{"formula": "α-PbO2-type ZnF2", "case": "(0 0 1) facet, outermost layer F, subsurface Zn, from the bulk band edges", "xc": "r2SCAN", "ionization potential [eV]": 8.85}
{"formula": "CuGaTeSe", "sg": "Cc", "case": "(11-1) surface, ending in Cu over Se, from the bulk band edges", "xc": "HSE06", "ionization potential [eV]": 5.26}
{"formula": "cubic In2Ge2O7", "sg": "Fd-3m", "case": "(1 1 0) facet, outermost layer a half-occupied layer of O, subsurface a half-occupied layer of InGe, a half-occupied layer of O and InGeO3, from the bulk band edges", "xc": "HSE06", "ionization potential [eV]": 7.87}
{"formula": "CaSb10O10S6", "sg": "C2/c", "case": "(10-1) surface, ending in Sb over S, from the bulk band edges", "xc": "HSE06", "ionization potential [eV]": 5.40}
{"formula": "monoclinic SnZrF6", "sg": "P2/c", "case": "(0 1 0) facet, outermost layer Sn, subsurface 2 F, from the bulk band edges", "xc": "r2SCAN+rVV10", "ionization potential [eV]": 6.32}
{"formula": "orthorhombic GaYCa2Te5", "sg": "Cmc21", "case": "(0 1 0) facet, outermost layer Te, subsurface Te, from the bulk band edges", "xc": "r2SCAN+rVV10", "ionization potential [eV]": 5.86}
{"formula": "monoclinic WSr3O6", "sg": "C2/m", "case": "(1 1 0) facet, outermost layer a half-occupied layer of Sr, subsurface O, from the bulk band edges", "xc": "HSE06", "ionization potential [eV]": 4.42}
{"formula": "rhombohedral RhCaSr3O6", "sg": "R-3c", "case": "(02-21) facet, outermost layer O, subsurface SrCaO (out of SrCaO2) and O, from the bulk band edges", "xc": "HSE06", "ionization potential [eV]": 4.19}
{"formula": "rhombohedral Ba2NH", "sg": "R-3m", "case": "(10-11) facet, outermost layer a half-occupied layer of H, subsurface Ba, from the bulk band edges", "xc": "HSE06", "ionization potential [eV]": 2.40}
{"formula": "monoclinic IrInBa2O6", "sg": "C2/m", "case": "(2 0 -1) facet, outermost layer In, subsurface Ba, from the bulk band edges", "xc": "HSE06", "ionization potential [eV]": 4.61}
{"formula": "trigonal CsTa3O12Se2", "sg": "P-3m1", "case": "(10-12) facet, outermost layer O, subsurface O and Se, from the bulk band edges", "xc": "r2SCAN", "ionization potential [eV]": 7.82}
{"formula": "Sc2O2Te", "sg": "I4/mmm", "case": "(001) surface, ending in half a plane of Te over Sc, from the bulk band edges", "xc": "r2SCAN", "ionization potential [eV]": 5.78}
{"formula": "orthorhombic Ta2O5", "sg": "Pmma", "case": "(2 1 1) facet, outermost layer a half-occupied layer of O, subsurface a half-occupied layer of O, a half-occupied layer of O and O, from the bulk band edges", "xc": "r2SCAN", "ionization potential [eV]": 8.64}
{"formula": "monoclinic PdN2O6", "sg": "P21/c", "case": "(1 0 -1) facet, outermost layer a half-occupied layer of O, subsurface N, O, a half-occupied layer of O, a half-occupied layer of O, Pd, N, O, a half-occupied layer of O and 2 O, from the bulk band edges", "xc": "r2SCAN+rVV10", "ionization potential [eV]": 7.10}
{"formula": "weberite-type GaMgAg2F7", "case": "(1 1 0) facet, outermost layer a half-occupied layer of F, subsurface F and F, from the bulk band edges", "xc": "HSE06", "ionization potential [eV]": 7.92}
{"formula": "orthorhombic CuGd2RbS4", "sg": "Cmcm", "case": "(1 3 0) facet, outermost layer a half-occupied layer of Cu, subsurface Rb, from the bulk band edges", "xc": "r2SCAN", "ionization potential [eV]": 4.22}
{"formula": "tetragonal In2AsP", "sg": "P-4m2", "case": "(1 1 2) facet, outermost layer In2AsP, subsurface In2AsP, from the bulk band edges", "xc": "r2SCAN+rVV10", "ionization potential [eV]": 5.21}
{"formula": "Ba2NbN3", "sg": "C2/c", "case": "(010) surface, ending in 2 Ba over 2 N, 2 Ba and 2 N, from the bulk band edges", "xc": "HSE06", "ionization potential [eV]": 2.66}
{"formula": "monoclinic PrSO4Cl", "sg": "P21/c", "case": "(0 1 0) facet, outermost layer Pr, subsurface O, from the bulk band edges", "xc": "HSE06", "remark": "4f levels left out", "ionization potential [eV]": 7.31}
{"formula": "tetragonal Er2Ba3O5Cl2", "sg": "I4/mmm", "case": "(0 0 1) facet, outermost layer Cl, subsurface Ba, from the bulk band edges", "xc": "r2SCAN", "remark": "4f levels left out", "ionization potential [eV]": 5.75}
{"formula": "C6H4AgN5", "sg": "P-1", "case": "(021) surface, ending in H over AgCNH2, from the bulk band edges", "xc": "HSE06", "ionization potential [eV]": 6.52}
{"formula": "monoclinic Al2Cu2TeS3", "sg": "C2", "case": "(0 0 1) facet, outermost layer S, subsurface Al, from the bulk band edges", "xc": "r2SCAN", "ionization potential [eV]": 5.72}
{"formula": "trigonal GaGeO3", "sg": "P-31m", "case": "(0001) facet, outermost layer Ge, subsurface 3 O, from the bulk band edges", "xc": "r2SCAN", "ionization potential [eV]": 6.54}
{"formula": "chalcopyrite-type FeAgS2", "case": "(1 0 1) facet, outermost layer a half-occupied layer of S, subsurface Fe, from the bulk band edges", "xc": "r2SCAN", "ionization potential [eV]": 6.45}